Simulation summary

When a (100) slab of Ba₂MgAsSb (thickness ≈ 10 Å, indices referred to the ordered cell) is calculated with HSE06 hybrid DFT, the E_vac − E_CBM is 2.50 eV.
When a neutral Ag-on-Sc antisite defect in Cs₂ScAgF₆ (Fm3̄m) (40 atoms per supercell) is calculated with r2SCAN meta-GGA, the average outward displacement of the defect's nearest neighbors is 0.255 Å and the largest host-atom relaxation distance is 0.255 Å.
When a neutral Cd monovacancy (site 2 of 7) in Cd₇HgSe₇Te (Cm) (32 atoms per supercell) is calculated with HLE16, the computed largest energy gap near the Fermi level is 1.416 eV and the computed HOMO-LUMO energy gap ΔE_HL is 0.000 eV.
When SrPbZr₃O₈ (Cm) is calculated with HSE06 hybrid DFT, the Debye temperature (elastic) is 366.3 K.
We ran PET-OMAD-S (machine-learned potential) on a CaVGe₃(101̄0) slab (P6₃/mmc) (d_slab = 5.3 Å) and found that its E_surf is 0.92 J/m^2.
We ran r2SCAN meta-GGA on a neutral Zr monovacancy in Zr₄GaSi (I422) (24 atoms per supercell, pure elements as reference) and found that its E_form is 4.13 eV.
When NaErCl4 (P2/c) is calculated with HISS, the magnetic moment per atom is 0.50 μB per atom.
We ran HSE06 hybrid DFT on the (101) surface of Pt4GaSn (P4/mmm) (3.4 Å film) (remark: doubtful: it includes the strain energy of another functional's geometry) and found that its E_surf is 1.23 J/m^2.
In experiments on bulk SnO (P4/nmm), the smallest direct gap is 2.27 eV. We ran HSE06 hybrid DFT on the (010) surface of SnO (P212121) (8.2 Å film) and found that its computed min. direct gap is 2.366 eV.
When ZnCdAc₄O₈ (Cmmm) is calculated with HSE06 hybrid DFT, the formation energy from the elements is -2.72 eV per atom.
When Sc₅CuSe₂S₆ (R3m) is calculated with mBEEF (remark: doubtful: it includes the strain energy of another functional's geometry), the formation energy from the elements is -1.83 eV per atom.
When an α-sodium alanate(101) slab (d_slab = 9.0 Å) is calculated with DFT (PBEsol), the E_vac − E_CBM is 1.17 eV.